Relaxed structures from a DFT study of gaseous TiCl4(thf); name: tetrachloro(tetrahydrofuran)titanium

They can include metastable forms and fragments. An ion may have rearranged or come apart. Learned potentials proposed many of the starting structures.

The neutral form of TiCl4(thf) (4 C, 4 Cl, 8 H, 1 O and 1 Ti atoms, singlet), relaxed in ωB97X-D3(BJ):
18
pbc="F F F"
Ti 2.184 1.263 -0.033
Cl 4.24 1.969 -0.273
Cl 2.5 -0.678 -1.046
Cl 1.223 2.886 -1.154
Cl 2.144 1.342 2.163
C -1.901 -0.51 -0.466
C -1.114 -1.52 0.37
C -0.116 -0.633 1.098
O 0.13 0.486 0.196
C -0.808 0.448 -0.914
H -2.426 -0.961 -1.32
H -2.643 0.017 0.155
H -0.583 -2.228 -0.286
H -1.739 -2.095 1.068
H -0.515 -0.213 2.034
H 0.841 -1.127 1.306
H -1.147 1.475 -1.095
H -0.272 0.078 -1.803

The cation of TiCl4(thf) (4 C, 4 Cl, 8 H, 1 O and 1 Ti atoms, charge +1, doublet), relaxed in ωB97X-D3(BJ):
18
pbc="F F F"
Ti 1.909 1.383 0.088
Cl 4.192 1.505 -0.394
Cl 2.765 -0.491 -0.98
Cl 1.252 3.093 -0.994
Cl 2.023 1.734 2.186
C -1.883 -0.546 -0.489
C -1.123 -1.53 0.404
C -0.111 -0.645 1.108
O 0.179 0.424 0.117
C -0.785 0.36 -1.01
H -2.418 -1.039 -1.313
H -2.614 0.034 0.096
H -0.612 -2.296 -0.201
H -1.772 -2.045 1.126
H -0.509 -0.132 1.995
H 0.84 -1.138 1.353
H -1.087 1.393 -1.222
H -0.245 -0.065 -1.87

The anion of TiCl4(thf) (4 C, 4 Cl, 8 H, 1 O and 1 Ti atoms, charge -1, doublet), relaxed in ωB97X-D3(BJ):
18
pbc="F F F"
Ti 2.189 1.236 -0.041
Cl 4.401 1.806 -0.405
Cl 2.356 -0.842 -1.095
Cl 1.186 3.041 -1.096
Cl 2.168 1.407 2.271
C -1.878 -0.551 -0.511
C -1.073 -1.526 0.352
C -0.16 -0.585 1.13
O 0.07 0.536 0.249
C -0.821 0.481 -0.883
H -2.33 -1.02 -1.399
H -2.685 -0.086 0.081
H -0.464 -2.185 -0.287
H -1.694 -2.149 1.014
H -0.631 -0.2 2.049
H 0.81 -1.027 1.389
H -1.205 1.495 -1.055
H -0.238 0.166 -1.764

The neutral form of TiCl3(thf) (4 C, 3 Cl, 8 H, 1 O and 1 Ti atoms, doublet), relaxed in ωB97X-D3(BJ):
17
pbc="F F F"
Ti 1.903 -1.402 -1.059
Cl 0.913 -2.233 -2.896
Cl 2.144 -2.69 0.747
Cl 3.463 0.147 -1.529
C -0.771 1.485 0.719
C -1.617 0.208 0.731
C -0.984 -0.628 -0.373
O 0.416 -0.212 -0.384
C 0.63 0.947 0.477
H -0.835 2.055 1.656
H -1.075 2.146 -0.108
H -1.524 -0.306 1.701
H -2.684 0.393 0.542
H -1.391 -0.413 -1.372
H -1.011 -1.711 -0.195
H 1.31 1.624 -0.056
H 1.112 0.59 1.401

The cation of TiCl3(thf) (4 C, 3 Cl, 8 H, 1 O and 1 Ti atoms, charge +1, singlet), relaxed in ωB97X-D3(BJ):
17
pbc="F F F"
Ti 1.822 -1.349 -1.049
Cl 1.085 -2.064 -2.912
Cl 2.091 -2.94 0.341
Cl 3.56 -0.138 -1.241
C -0.811 1.512 0.68
C -1.607 0.205 0.774
C -0.991 -0.654 -0.314
O 0.439 -0.219 -0.327
C 0.614 1.042 0.461
H -0.889 2.122 1.591
H -1.152 2.121 -0.171
H -1.477 -0.267 1.759
H -2.682 0.348 0.601
H -1.379 -0.444 -1.321
H -0.996 -1.735 -0.115
H 1.244 1.704 -0.145
H 1.129 0.755 1.388

The anion of TiCl3(thf) (4 C, 3 Cl, 8 H, 1 O and 1 Ti atoms, charge -1, triplet), relaxed in ωB97X-D3(BJ):
17
pbc="F F F"
Ti -0.419 2.273 0.709
Cl -0.705 3.509 -1.34
Cl 1.863 1.869 1.371
Cl -2.009 2.245 2.514
C 0.656 -1.379 0.478
C 0.99 -0.802 -0.918
C -0.303 -0.103 -1.344
O -0.926 0.285 -0.112
C -0.735 -0.809 0.799
H 0.64 -2.481 0.485
H 1.392 -1.033 1.215
H 1.799 -0.064 -0.83
H 1.293 -1.574 -1.643
H -0.988 -0.79 -1.877
H -0.166 0.81 -1.939
H -1.537 -1.549 0.617
H -0.846 -0.407 1.815
